Simulation summary

MS1 predicts that trigonal TiMo<sub>3</sub>Ga<sub>2</sub>C<sub>2</sub> (space group P3m1) has a density of electronic states g(E) within roughly 0.2 eV on either side of the Fermi level of 0.433 states/eV per atom.

hybrid DFT (HSE06) gives HgSbP (space group P3m1) a density of electronic states g(E) within roughly 0.4 eV on either side of the Fermi level of 0.254 states/eV per atom.